Zn4MoZr (space group F-43m, No. 216)
functional: PBEsol
density of states N(E) averaged over approximately EF ± 0.2 eV: 0.441 states/eV per atom

Zn2Cu4Y (space group I4/mmm, No. 139)
functional: r2SCAN
density of states N(E) averaged over approximately EF ± 0.2 eV: 0.452 states/eV per atom

Si3CSn2 (space group Imm2, No. 44), under biaxial strain of -0.75% in the (100) plane
functional: HSE06
density of states N(E) averaged over approximately EF ± 0.2 eV: 0.051 states/eV per atom
elastic strain energy: 1.457 meV/atom
mean in-plane stress σ∥ (positive = tensile): -1.571 GPa

AlInZr2 (space group P4/mmm, No. 123), under biaxial strain of +1% in the (100) plane
functional: HSE06
density of states N(E) averaged over approximately EF ± 0.2 eV: 0.512 states/eV per atom
mean magnitude of the group velocity on the Fermi surface: 5.196 10⁵ m/s
elastic strain energy: 2.943 meV/atom
mean in-plane stress σ∥ (positive = tensile): 2.174 GPa

Sc3SeP2 (space group Immm)
functional: WC
density of states N(E) averaged over approximately EF ± 0.2 eV: 0.291 states/eV per atom

Ga3PdSr (space group I4mm, No. 107)
functional: r²SCAN-L
density of states N(E) averaged over approximately EF ± 0.2 eV: 0.413 states/eV per atom

Al4N3Sb (space group Pmm2, No. 25)
functional: SCAN
density of states N(E) averaged over approximately EF ± 0.2 eV: 0.124 states/eV per atom

PdSrP (space group I41md, No. 109), ε_[100] = -0.5%, uniaxial
functional: MS2
density of states N(E) averaged over approximately EF ± 0.2 eV: 0.420 states/eV per atom
elastic strain energy: 0.203 meV/atom
uniaxial normal stress (compression negative): -0.456 GPa

PdRhO2 (space group R-3m, No. 166), ε_[11-20] = -3%, uniaxial
functional: revTPSS
density of states N(E) averaged over approximately EF ± 0.2 eV: 0.150 states/eV per atom

LaGa3Al (space group I4mm)
functional: r²SCAN+SOC
density of states N(E) averaged over approximately EF ± 0.2 eV: 0.330 states/eV per atom

PdNb (space group P4/mmm, No. 123)
functional: LDA
density of states N(E) averaged over approximately EF ± 0.2 eV: 0.739 states/eV per atom
mean magnitude of the group velocity on the Fermi surface: 5.520 10⁵ m/s
arithmetic mean of the Voigt and Reuss shear moduli: 88.19 GPa
Young's modulus E in the Hill approximation: 234.7 GPa
elastic stiffness coefficient c11: 411.2 GPa
elastic stiffness coefficient c12: 108.9 GPa

MoGeSi (space group P-62m, No. 189)
functional: r2SCAN
density of states N(E) averaged over approximately EF ± 0.2 eV: 0.584 states/eV per atom

ZnAuTi2 (space group I4/mmm, No. 139), same cell size and shape as Ti2PdZn
functional: LDA
density of states N(E) averaged over approximately EF ± 0.2 eV: 1.028 states/eV per atom
mean magnitude of the group velocity on the Fermi surface: 4.119 10⁵ m/s

SnMo3 (space group P4/mmm, No. 123)
functional: PBEsol
density of states N(E) averaged over approximately EF ± 0.2 eV: 1.078 states/eV per atom
mean magnitude of the group velocity on the Fermi surface: 3.731 10⁵ m/s
orientationally averaged unscreened plasma frequency: 5.834 eV
ab-plane unscreened plasma frequency: 5.763 eV
ωp ∥ c: 5.975 eV
directionally averaged resistivity–mean free path product: 6.760 10⁻¹⁶ Ω m²

ZnCuIrBa (space group R3m, No. 160)
functional: LDA
density of states N(E) averaged over approximately EF ± 0.2 eV: 0.490 states/eV per atom
mean magnitude of the group velocity on the Fermi surface: 4.518 10⁵ m/s

AlRhPt2 (space group P4/mmm, No. 123)
functional: optB86b-vdW
density of states N(E) averaged over approximately EF ± 0.2 eV: 0.687 states/eV per atom
mean magnitude of the group velocity on the Fermi surface: 4.848 10⁵ m/s

Ta2WS5Te (space group P3m1, No. 156)
functional: LDA
density of states N(E) averaged over approximately EF ± 0.2 eV: 0.715 states/eV per atom

Sr2YScPt4Zn2 (space group C222)
functional: LDA
density of states N(E) averaged over approximately EF ± 0.2 eV: 0.460 states/eV per atom

CoAgP (space group F-43m, No. 216), same cell size and shape as RhCoP
functional: r²SCAN+rVV10
density of states N(E) averaged over approximately EF ± 0.2 eV: 0.398 states/eV per atom
mean magnitude of the group velocity on the Fermi surface: 6.098 10⁵ m/s
spin polarization near the Fermi level: 6.44 %
largest on-site spin moment: 1.140 μB

NiIrMo2 (space group Pmm2, No. 25)
functional: HISS
density of states N(E) averaged over approximately EF ± 0.2 eV: 0.527 states/eV per atom
mean magnitude of the group velocity on the Fermi surface: 5.395 10⁵ m/s
arithmetic mean of the Voigt and Reuss shear moduli: 138.2 GPa
Young's modulus E in the Hill approximation: 363.1 GPa
VRH Poisson's ratio: 0.314
aggregate compressional wave velocity VP: 6.136 km/s

NiAs-type SnIr
functional: r2SCAN
density of states N(E) averaged over approximately EF ± 0.2 eV: 0.371 states/eV per atom
mean magnitude of the group velocity on the Fermi surface: 8.235 10⁵ m/s

Zr3C2 (space group C2/m, No. 12)
functional: r2SCAN
density of states N(E) averaged over approximately EF ± 0.2 eV: 0.365 states/eV per atom

AgAu5 (space group P-6m2, No. 187)
functional: PBEsol
density of states N(E) averaged over approximately EF ± 0.2 eV: 0.296 states/eV per atom
orientationally averaged unscreened plasma frequency: 8.433 eV
ab-plane unscreened plasma frequency: 8.840 eV
ωp ∥ c: 7.552 eV
directionally averaged resistivity–mean free path product: 8.756 10⁻¹⁶ Ω m²
product of resistivity and electron mean free path in the ab plane: 7.894 10⁻¹⁶ Ω m²

Zn3CuBa (space group I4mm, No. 107), same cell size and shape as BaPtZn3
functional: HSE06
density of states N(E) averaged over approximately EF ± 0.2 eV: 0.592 states/eV per atom

WFePb2O6 (space group Fm-3m, No. 225)
functional: LAK
density of states N(E) averaged over approximately EF ± 0.2 eV: 0.197 states/eV per atom
spin polarization near the Fermi level: -100 %
largest on-site spin moment: 3.924 μB

Ir2CuZn (space group C2/m)
functional: r2SCAN
density of states N(E) averaged over approximately EF ± 0.2 eV: 0.838 states/eV per atom
mean magnitude of the group velocity on the Fermi surface: 3.486 10⁵ m/s

Zr2SSeTe2 (space group P3m1, No. 156), ε_[11-20] = -0.8%, uniaxial
functional: TM
density of states N(E) averaged over approximately EF ± 0.2 eV: 0.491 states/eV per atom

Ag2CuSr3As3 (space group R32, No. 155)
functional: LDA
density of states N(E) averaged over approximately EF ± 0.2 eV: 0.208 states/eV per atom

Cu2In3 (space group P-3m1)
functional: HSE06
density of states N(E) averaged over approximately EF ± 0.2 eV: 0.311 states/eV per atom

MnAu2Ga (space group Fm-3m)
functional: r2SCAN
density of states N(E) averaged over approximately EF ± 0.2 eV: 0.365 states/eV per atom
mean magnitude of the group velocity on the Fermi surface: 9.371 10⁵ m/s
spin polarization near the Fermi level: -22.61 %
largest on-site spin moment: 4.232 μB

SnInMg2Sr (space group I4mm, No. 107), strained +1.8% in shear between [110] and [001]
functional: optB88-vdW
density of states N(E) averaged over approximately EF ± 0.2 eV: 0.264 states/eV per atom
elastic strain energy: 0.808 meV/atom
shearing stress (τ): 0.502 GPa

VMnInBr6 (space group P312, No. 149)
functional: LDA
density of states N(E) averaged over approximately EF ± 0.2 eV: 0.568 states/eV per atom
spin polarization near the Fermi level: 99.34 %
largest on-site spin moment: 4.622 μB